r2SCAN+U run on tetragonal strontium zinc nickel oxide (SrZnNiO3) [P4/mmm] finished: volume = 13.7 Å³/atom
GGA-PBEsol run on Cr3MnAl2 [P4mm] finished: compression modulus = 207 GPa